Simulation summary

Compound	System	Method	Remark	Result
reaction GeN⁺(g) → Ge⁺(g) + N(g)	parent molecule: germanium mononitride	ωB97M-V//ωB97X-D3(BJ)	not checked against measurements	D(0 K) 1.93 eV
the gas-phase reaction CH3C(O)CHCCH2 → CH2CCHCO + CH3	-	ωB97M-V//PBE0-D3(BJ)	not checked against measurements	ΔH_rxn at 298 K 361.4 kJ mol⁻¹
H-terminated Si(100)-(2×1) (one H per dimer atom)	etch step (*Si)2(*SiH)Si(OCH3) + H2O(g) → (*Si)2Si(OCH3)(OH) + *SiH2 (H2O breaking the Si-Si dimer bond), 1.18 nm² cell	HSE06-D3(BJ)//r2SCAN+rVV10 with a ωB97M-V cluster correction	r2SCAN+rVV10 missed its lab check on barriers	ΔE‡ relative to the adsorbed reactants 1.40 eV; relative TS energy (separated reactants = 0) 1.09 eV; activation energy of the reverse reaction 2.21 eV
chlorine transfer from adsorbed SiClI to the Si-terminated TiSi(210) surface (b < c < a setting) to form adsorbed SiI	-	r2SCAN+rVV10//rev-vdW-DF2	the same calculation in rev-vdW-DF2 missed its lab check	E_a from the adsorbed reactant 0.26 eV
AlH₂(CH₂CHCH₂) on the mixed aluminum/nickel-terminated NiAl (110) surface	-	detailed balance with unit sticking on optB88-vdW//rev-vdW-DF2	the same calculation in rev-vdW-DF2 missed its lab check on binding energies	log10 of the rate constant for desorption in s⁻¹ at 200 °C -3.6; log10 of the rate constant for desorption in s⁻¹ at 300 °C 0.0; log10 of the rate constant for desorption in s⁻¹ at 400 °C 2.6
amorphous Ga-Zn mixed oxide with a molar Ga-to-Zn ratio of 5:1	O atom (bonded to 3 Ga; 3.68 Å from the defect) at interstitial H (charge -1; as H on metal; nearest metals Ga at 1.5 Å, Ga at 1.8 Å, Ga at 3.0 Å, Ga at 3.1 Å and Ga at 3.2 Å)	r²SCAN	such values missed their lab check; a learned potential made the glass; usually not the lowest form at this charge	¹⁷O NMR quadrupolar coupling parameter C_Q 6.11 MHz; quadrupole asymmetry parameter η 0.30
amorphous TiO2 with 4.1 OH per nm²	reaction O-H* + MoCl5 → O-MoCl4* + HCl at a full inhibitor layer of acetylacetone (enol) (bound by Hacac + OH* → C5H7O2* + H2O; 2.0 per nm²), less one molecule per cell,, 1.46 nm² cell	rev-vdW-DF2//r2SCAN+rVV10	not checked against measurements; one patch of a glass that a learned potential made	E_TS − E(separated reactants) -0.82 eV; transition-state energy relative to the adsorbed state 0.19 eV; shift of the transition-state energy by the inhibitor, inhibited less uninhibited surface, each at its best site -0.11 eV; reaction energy to the adsorbed products, relative to the separated reactants -1.18 eV; reaction energy from the separated reactants to the separated products -0.72 eV
alpha-cristobalite SiO₂ (101) surface, single silanol coverage 4.9 /nm²	reaction O-H* + SiH2(NHtBu)2 → O-SiH2(NHtBu)* + tBuNH2 (first ligand exchange), 1.63 nm² cell	RPBE//r2SCAN+rVV10	not checked against measurements	E_ads of the unreacted molecule (negative = bound) 0.02 eV; reaction energy from separated reactants to separated products -0.77 eV; pre-desorption reaction energy, from separated reactants to adsorbed products -0.53 eV; E_des of the gaseous product -0.24 eV
gaseous HfCl2(NMe2)	name: dichloro(dimethylamido)hafnium	ωB97M-V//ωB97X-D3(BJ)	-	Hf 5d AO contribution to the ionized MO (vertical ionization) 61 %; Hf 6s AO contribution to the ionized MO (vertical ionization) 32 %; contribution from outside the free atoms' occupied shells to the orbital emptied by vertical ionisation 6 %; rms radius of the orbital vacated by ionization without geometry relaxation 1.6 Å
molecular H₂ interstitial defect in low-density a-InGaZnO₄ (4.75 g/cc)	Fermi level at the conduction band minimum, against H2 gas	DD-PBE0	a learned potential made the glass; not checked against measurements	site-to-site standard deviation of the formation energy E_f of undissociated H₂ beside voids (charge 0) 0.03 eV
HN(CH₃)₂* → N(CH₃)₂* + H* on the Al-terminated RuAl(100) surface	-	RPBE//rev-vdW-DF2	not checked against measurements	Δ_rE for separately adsorbed species -0.08 eV
clean germanium (001) surface with a 2×1 reconstruction	neutral As atom on Ge's site, 1.28 nm² cell	RPBE//r2SCAN+rVV10	r2SCAN+rVV10 missed its lab check	segregation energy from the ninth to the top atomic layer, negative if favourable -0.76 eV; E(layer 2) − E(layer 9) -0.45 eV; third-layer segregation energy between the dimer rows, referenced to the ninth layer, negative if favourable -0.16 eV; ΔE_seg (L9 → L3, sub-dimer-row site), <0 favourable -0.42 eV; E_seg(9→4), inter-row site, negative = favourable -0.17 eV; E_seg(9→4), site below a dimer row, negative = favourable -0.35 eV